First-principles data

NbSeS (P6₃mc, #186)
functional: GGA-PBEsol
volume: 19.8 Å³/atom